First-principles data

## hydroxylated α-cristobalite SiO$_{2}$(101) (single silanols, 4.9 OH/nm²), band of the O-H stretch of OH bonded to Hf and Si (one mode per cell) at the reacting site after the step O-H* + Hf(NEt2)4 → O-Hf(NEt2)3* + HNEt2, simulation cell of 1.6 nm²
GGA-PBEsol results
remark: such values missed their lab check in r2SCAN+rVV10; the product may have lower forms
harmonic vibrational wavenumber ν̃: 3586 1/cm

## gaseous S(NEtMe)2, name: bis(ethylmethylamido)sulfur
ωB97M-V without VV10//ωB97X-D3(BJ) results
remark: not checked against measurements
isotropic static electronic polarizability: 17.2 Å³

## a-In-Zn-O (cation ratio In:Zn = 1:2), Zn atom (bonded to 4 O and 1 H; to 4 O without the defect; 1.87 Å from the defect) at an O vacancy with one H 2.4 Å away (charge -1; as H on metal; the missing O was bonded to 2 In and 2 Zn; the metals nearest to the vacant site are In at 1.8 Å, Zn at 2.2 Å, In at 2.4 Å, Zn at 2.4 Å and Zn at 3.5 Å)
r²SCAN results
remark: such values missed their lab check; a learned potential made the glass; it may ionize in a larger cell; metals trap two of the electrons, and in HSE06 such forms are almost never as stable as charge +1
C_Q(⁶⁷Zn): -17.9 MHz
EFG asymmetry parameter η: 0.44

## hexagonal lanthanum oxide (space group P-3m1), Si on the La site, charge +1, nearly C3v symmetry, local vibrational mode: the highest of 3, 2-fold degenerate
PBEsol at r2SCAN's lattice results
remark: its lab check passed, but had no case like this
ω$_{harm}$: 841 1/cm

## zincblende gallium phosphide, H–H complex (H$_{i}$–H$_{i}$), charge 0, D2d symmetry, local vibrational mode: the highest of 3, mainly a stretch of H-H
r²SCAN results
isotope shift of the harmonic frequency on replacing both H atoms of the defect with D: -1203.1 1/cm
harmonic isotopic frequency ratio ω_H/ω$_{D}$ (D substituted at both H sites of the defect): 1.414

## monoclinic zirconia (space group P2$_{1}$/c), Nb–Y complex (Nb$_{Zr}$–Y$_{Zr}$), charge +1, spin 1/2, about C1 symmetry, nucleus: Nb with 7 O at 1.89 to 2.28 Å, part of the defect, 3.69 Å from the atom with the most spin
DD-PBE0 on HSE06 geometries results
remark: not checked against measurements; the sign means little, as η is near 1
⁹³Nb quadrupolar coupling constant (C$_{Q}$): -70.3 MHz

## amorphous mixed oxide of indium, gallium and zinc in the atomic proportions 2:1:2, In atom (bonded to 5 O; to 6 O without the defect; 3.53 Å from the defect) at interstitial H (charge +1; as a hydroxyl; nearest metals Zn at 2.5 Å, In at 2.7 Å, Zn at 2.7 Å, In at 2.8 Å and In at 3.5 Å)
HSE06 on r2SCAN geometries results
remark: such values missed their lab check, which had only other elements; a learned potential made the glass; includes a lasting rearrangement of the glass; the sign means little, as η is near 1
¹¹⁵In quadrupolar coupling constant C_Q: 357 MHz

## indium gallium zinc oxide (ZnInGaO$_{4}$) (space group R3m), Er on the Ga site, BTE-RTA at 300 K, ordered configuration, neutral defect density 1 × 10^20 cm^-3
PBEsol (partly with r2SCAN force constants) + T-matrix and Boltzmann transport results
remark: the same calculation in r2SCAN missed its lab check; the real, disordered material conducts heat much less well
phonon mean free path ℓ at which the normalised accumulated κ is 50%: 200 nm

## β-Ga2O3 (space group C2/m), Cl on O's site next to Li on Ga's site, charge +1, spin 1, on the Ga site with 4 O at a mean 1.84 Å and the O site with 3 Ga at a mean 1.91 Å, about Cs symmetry, nucleus: Ga with 4 O at 1.83 to 1.86 Å, 3.19 Å from the atom with the most spin, mean of 2 alike
DD-PBE0 on HSE06 geometries results
remark: the isotropic part lacks core polarization
⁶⁹Ga isotropic hyperfine coupling: -10.2 MHz
axial hyperfine coupling constant b of ⁶⁹Ga (with A∥ = a + 2b): 0.31 MHz

## CoSi2 (space group Fm-3m), Sb on Si's site, rich limits set by the pure elements or spontaneous vacancies, ignoring other compounds
PBEsol on r2SCAN geometries results
remark: not checked against measurements
solution energy of Sb under Co-rich conditions, relative to bulk Sb: 0.86 eV
solution energy of Sb under Si-rich conditions, relative to bulk Sb: 1.72 eV

## carbon (C) (space group Fd-3m), substitutional Si on the C site at the interstitial-type Frank partial dislocation, Burgers vector 1/3⟨111⟩, line along ⟨110⟩, fault plane (111), core structure: 5/7 ring, with every atom fourfold, one defect per 10.1 Å of line
HSE06 on r2SCAN geometries results
remark: not checked against measurements
ground-state charge of the core-segregated defect with E$_{F}$ at the middle of the band gap: 0.00 e
most stable charge state in the bulk with the Fermi level at mid-gap: 0.00 e

## ordered Hf$_{0.5}$Zr$_{0.5}$O$_{2}$ (space group Pc), C–Mg complex (C$_{O}$–Mg$_{Hf}$), polar orthorhombic phase, Hf and Zr in alternate (001) planes, charge -1, spin 1/2, on the O site with 2 Hf and 1 Zr at a mean 2.11 Å, about C1 symmetry, nucleus: O with 1 C at 1.40 Å, 1 Mg at 2.01 Å and 1 Zr at 2.14 Å, 1.4 Å from the atom with the most spin
HSE results
isotropic ¹⁷O HFCC: -15.3 MHz
A$_{dip}$(¹⁷O) (A∥ = A$_{iso}$ + 2A_dip): -20.5 MHz
¹⁷O quadrupole coupling constant: -7.56 MHz
EFG asymmetry parameter η: 0.64
integrated spin magnetization in the atom's Voronoi volume: 0.118 electrons
integrated s spin density inside the atomic PAW sphere: 0.002 electrons

## surface reaction HCOOH(ads) + F(ads) → HCOO(ads) + HF(ads) on Rh(111) bearing 9.9 preadsorbed F per nm², A = 1.01 nm²
harmonic transition-state theory on r2SCAN+rVV10//rev-vdW-DF2 results
remark: the same calculation in rev-vdW-DF2 missed its lab check on clean surfaces' barriers; only an estimate, as no saddle converged; the slab's lower magnetic state isn't used
common logarithm of the rate constant of the forward reaction in s⁻¹ per site, at 200 °C and unit coverages: 6.8
common logarithm of the rate constant of the forward reaction in s⁻¹ per site, at 300 °C and unit coverages: 7.7
common logarithm of the rate constant of the forward reaction in s⁻¹ per site, at 400 °C and unit coverages: 8.4

## (CH$_{3}$)$_{3}$CNH$_{2}$ adsorbed on the Mo(110) surface precovered with 5.3 × 10^14 Br atoms/cm², A = 1.12 nm²
rev-vdW-DF2 results
remark: the layer rearranges into a higher form than its reference, and a lower one may exist
Bader net charge Q$_{ads}$: 0.04 e
change in surface work function after adsorption: -0.55 eV
highest harmonic wavenumber of the adsorbate: 3324 1/cm

## cation-deficient rocksalt Zn$_{0.67}$Mg$_{0.33}$O with 4.17% Ge and 4.17% compensating vacancies on the cation sublattice, zero pressure, one Zn$_{28}$Mg$_{16}$Ge$_{2}$O$_{48}$ SQS
GGA-PBEsol results
remark: not checked against measurements
a-axis lattice constant: 4.243 Å

## gas-phase ligand exchange Pt(acac)2 + SiH(CH3)3 → PtH(acac) + Si(CH3)3(OC(CH3)(CHC(CH3)(O))), acac: acetylacetonate
ωB97M-V//ωB97X-D3(BJ) results
remark: not checked against measurements
298 K enthalpy of the transition structure for elementary step 2 of 2 on the singlet PES relative to infinitely separated reactants: 48.9 kJ/mol